{"compound": "Ruddlesden-Popper MnSr2O4", "system": "(001) in-plane biaxial strain of +1.6%, no out-of-plane cell relaxation", "method": "CHGNet 0.3.0 (machine-learned potential)", "energy relative to the unstrained cell [meV/atom]": 3.217, "mean in-plane stress, positive in tension [GPa]": 2.382}
{"compound": "InAl3O6", "space_group": "R3", "system": "+2% biaxial strain in the (0001) plane, other dimensions held", "method": "MACE-MPA-0 (machine-learned potential)", "energy relative to the unstrained cell [meV/atom]": 12.29, "mean in-plane stress, positive in tension [GPa]": 9.681}
{"compound": "Pb3Sn2Si3", "space_group": "Pm", "system": "(001) in-plane biaxial strain of -2.4%, no out-of-plane cell relaxation", "method": "GGA-PBE", "remark": "doubtful", "energy relative to the unstrained cell [meV/atom]": 9.502}
{"compound": "ZnCd3S4", "space_group": "Cm", "system": "uniaxial strain ε = -2.4% along [100]", "method": "Stillinger-Weber (force field)", "energy relative to the unstrained cell [meV/atom]": 4.071, "uniaxial stress, positive in tension [GPa]": -2.289}
{"compound": "Sn2AuAgNi4", "space_group": "P4/mmm", "system": "(001) biaxial strain, ε = -1.5%", "method": "MACE-MPA-0 (machine-learned potential)", "energy relative to the unstrained cell [meV/atom]": 0.870, "mean in-plane stress, positive in tension [GPa]": -0.608}
{"compound": "In5P4As", "space_group": "R3m", "system": "-3% biaxial strain in the (0001) plane", "method": "PBE+D3", "energy relative to the unstrained cell [meV/atom]": 19.87, "mean in-plane stress, positive in tension [GPa]": -4.123}
{"compound": "NiCo2Si6", "space_group": "I4/mmm", "system": "(100) biaxial strain, ε = -1%", "method": "PET-OMat-S (machine-learned potential)", "energy relative to the unstrained cell [meV/atom]": 2.076, "mean in-plane stress, positive in tension [GPa]": -2.666}
{"compound": "NbTaLi2O6", "space_group": "R3", "system": "uniaxial strain ε = +2.4% along [0001]", "method": "MACE-MPA-0 (machine-learned potential)", "energy relative to the unstrained cell [meV/atom]": 3.666, "uniaxial stress, positive in tension [GPa]": 4.574}
{"compound": "Nb3AlC2", "space_group": "P63/mmc", "system": "-1.5% uniaxial strain along [0001], other dimensions held", "method": "MACE-MPA-0 (machine-learned potential)", "energy relative to the unstrained cell [meV/atom]": 3.494, "uniaxial stress, positive in tension [GPa]": -5.477}
{"compound": "Ga2Hg2Mn", "space_group": "Fmmm", "system": "(001) biaxial strain, ε = -2.4%", "method": "MACE-MPA-0 (machine-learned potential)", "remark": "not the ground state", "energy relative to the unstrained cell [meV/atom]": 9.611, "mean in-plane stress, positive in tension [GPa]": -3.125}
{"compound": "B2NAs", "space_group": "P-4m2", "system": "+0.5% biaxial strain in the (110) plane", "method": "r²SCAN", "energy relative to the unstrained cell [meV/atom]": 0.640, "mean in-plane stress, positive in tension [GPa]": 2.375}
{"compound": "Zn5Cd5S2Te8", "space_group": "Cm", "system": "(100) in-plane biaxial strain of +2%, no out-of-plane cell relaxation", "method": "MACE-MPA-0 (machine-learned potential)", "energy relative to the unstrained cell [meV/atom]": 7.060, "mean in-plane stress, positive in tension [GPa]": 1.735}